r2SCAN meta-GGA run on RbLiBr2 (P4/nmm) (remark: doubtful) finished: m_h* (harmonic average over directions) = 0.852 m_e